HSE gives CsRbO₂Cl in Cm, No. 8 a density of states N(E) averaged over approximately EF ± 0.2 eV of 0.947 states/eV per atom.